[HSE06] HfMgN2 (P3m1, trigonal): theoretical band gap = 3.48 eV
[HSE06] scheelite-type YVO4 (I41/a), +1% uniaxial strain along [001]: theoretical band gap = 4.41 eV [experiment: unstrained YVO4 (I41/amd): band gap = 3.7 eV (host lattice of activated phosphor)]